Computed values

| formula | case | functional | remark | result |
|---|---|---|---|---|
| a-In-Zn-O (cation ratio In:Zn = 1:3) | O atom (bonded to 1 In and 3 Zn; 2.85 Å from the defect) at an O vacancy holding one H (charge +1; as H on metal; the missing O was bonded to 2 In and 2 Zn; nearest metals Zn at 1.9 Å, Zn at 2.2 Å, In at 2.4 Å, In at 2.4 Å and Zn at 3.1 Å) | LAK on r²SCAN geometries | such values missed their lab check; a learned potential made the glass | quadrupole coupling C_Q of ¹⁷O -3.00 MHz |
| amorphous In-Ga-Zn oxide (In:Ga:Zn = 1:4:1) | O atom (bonded to 1 In, 2 Ga and 1 Zn; 2.98 Å from the defect) at an O vacancy holding two H (charge 0; as two H on metals; the missing O was bonded to 1 In, 1 Ga and 1 Zn; nearest metals Zn at 2.1 Å, Ga at 2.2 Å, In at 2.6 Å, Ga at 2.8 Å and Zn at 3.1 Å) | DFT-r2SCAN | such values missed their lab check; a learned potential made the glass | quadrupole coupling C_Q of ¹⁷O 2.62 MHz; field-gradient asymmetry η 0.55 |
| amorphous In-Ga oxide (In:Ga = 1:5) | O atom (neighbours Ga at 1.82 Å (which has 4 O), Ga at 1.89 Å (5 O), Ga at 1.89 Å (4 O); 3.89 Å from the defect) at interstitial H (charge -1; as H on metal; nearest metals Ga at 1.6 Å, Ga at 2.3 Å, Ga at 2.4 Å, Ga at 2.9 Å and In at 3.2 Å) | HSE06 on r²SCAN geometries | such values missed their lab check; a learned potential made the glass; usually not the lowest form at this charge | quadrupole coupling C_Q of ¹⁷O 5.94 MHz; field-gradient asymmetry η 0.40 |
| non-crystalline In–Ga–Zn oxide with [In]:[Ga]:[Zn] = 2:1:2 | O atom (bonded to 2 In and 2 Zn; 3.23 Å from the defect) at an O vacancy with one H 2.9 Å away (charge -1; as H on metal; the missing O was bonded to 2 Ga and 1 Zn; the metals nearest to the vacant site are In at 2.1 Å, In at 2.1 Å, Zn at 2.2 Å, Zn at 3.3 Å and Ga at 3.4 Å) | DFT-r2SCAN | such values missed their lab check; a learned potential made the glass; it may ionize in a larger cell; metals trap two of the electrons, and in HSE06 such forms are almost never as stable as charge +1; includes a lasting rearrangement of the glass | quadrupole coupling C_Q of ¹⁷O 2.26 MHz; field-gradient asymmetry η 0.83 |
| a-In-Zn-O (cation ratio In:Zn = 1:5) | O atom (bonded to 1 In and 3 Zn at 1.99 to 2.19 Å), quenched, defect-free, sample ID 3 | HSE06 on r²SCAN geometries | such values missed their lab check; a learned potential made the glass | quadrupole coupling C_Q of ¹⁷O -3.05 MHz |
| amorphous In-Ga-Zn oxide (In:Ga:Zn = 1:3:2) | O atom (bonded to 1 In, 1 Ga and 1 Zn; 3.77 Å from the defect) at an O vacancy with one H 3.6 Å away (charge -1; as H on metal; the missing O was bonded to 1 Ga and 3 Zn; the metals nearest to the vacant site are Zn at 1.2 Å, Ga at 1.6 Å, Zn at 2.4 Å, Ga at 3.0 Å and Ga at 3.5 Å) | HSE06 on r²SCAN geometries | such values missed their lab check; a learned potential made the glass; metals trap two of the electrons, and in HSE06 such forms are almost never as stable as charge +1 | quadrupole coupling C_Q of ¹⁷O 4.57 MHz |
| a-Ga-Zn-O (cation ratio Ga:Zn = 1:2) | O atom (bonded to 1 Ga and 2 Zn; 2.79 Å from the defect) at an O vacancy holding one H (charge +1; as H on metal; the missing O was bonded to 1 Ga and 2 Zn; nearest metals Ga at 1.8 Å, Zn at 1.9 Å, Zn at 2.6 Å, Zn at 3.4 Å and Ga at 3.4 Å) | DFT-r2SCAN | such values missed their lab check; a learned potential made the glass; the sign means little, as η is near 1 | quadrupole coupling C_Q of ¹⁷O 2.56 MHz; field-gradient asymmetry η 0.98 |
| amorphous In-Zn oxide (In:Zn = 5:1) | O atom (bonded to 3 In at 2.05 to 2.13 Å), defect-free, quenched sample 3 | HSE06 on r²SCAN geometries | such values missed their lab check; a learned potential made the glass | quadrupole coupling C_Q of ¹⁷O 4.13 MHz |
| a-Ga-Zn-O (cation ratio Ga:Zn = 5:1) | O atom (neighbours Ga at 1.82 Å (which has 4 O), Ga at 1.94 Å (4 O), Ga at 1.94 Å (5 O); H at 2.29 Å; 2.29 Å from the defect) at an O vacancy with one H 2.2 Å away (charge -1; as H on metal; the missing O was bonded to 2 Ga and 1 Zn; the metals nearest to the vacant site are Ga at 1.4 Å, Ga at 1.6 Å, Zn at 2.4 Å, Ga at 2.7 Å and Zn at 3.1 Å) | LAK on r²SCAN geometries | such values missed their lab check; a learned potential made the glass; metals trap two of the electrons | quadrupole coupling C_Q of ¹⁷O 5.09 MHz; field-gradient asymmetry η 0.38 |
| amorphous In-Ga oxide (In:Ga = 3:1) | O atom (bonded to 3 In and 1 Ga; 3.72 Å from the defect) at interstitial H (charge +1; as a hydroxyl; nearest metals Ga at 2.4 Å, In at 2.6 Å, In at 2.7 Å, In at 2.9 Å and In at 3.1 Å) | LAK on r²SCAN geometries | such values missed their lab check; a learned potential made the glass | quadrupole coupling C_Q of ¹⁷O 2.14 MHz |
| non-crystalline In–Ga–Zn oxide with [In]:[Ga]:[Zn] = 3:1:1 | O atom (neighbours In at 2.01 Å (which has 5 O), In at 2.05 Å (5 O), In at 2.09 Å (5 O); 2.54 Å from the defect) at an O vacancy with one H 2.9 Å away (charge -1; as H on metal; the missing O was bonded to 2 In, 1 Ga and 1 Zn; the metals nearest to the vacant site are In at 1.4 Å, Ga at 1.7 Å, In at 2.5 Å, Zn at 2.5 Å and In at 3.6 Å) | HSE06 on r²SCAN geometries | such values missed their lab check; a learned potential made the glass; metals trap two of the electrons, and in HSE06 such forms are almost never as stable as charge +1 | quadrupole coupling C_Q of ¹⁷O 5.07 MHz; field-gradient asymmetry η 0.60 |
| amorphous Ga2O3 | O atom (bonded to 3 Ga; 3.97 Å from the defect) (the lower in coupling of 2 such) at an O vacancy holding one H (charge -1; as H on metal; the missing O was bonded to 3 Ga; nearest metals Ga at 1.7 Å, Ga at 1.9 Å, Ga at 2.1 Å, Ga at 3.1 Å and Ga at 3.3 Å) | HSE06 on r²SCAN geometries | such values missed their lab check; a learned potential made the glass; metals trap two of the electrons; includes a lasting rearrangement of the glass | quadrupole coupling C_Q of ¹⁷O 5.38 MHz |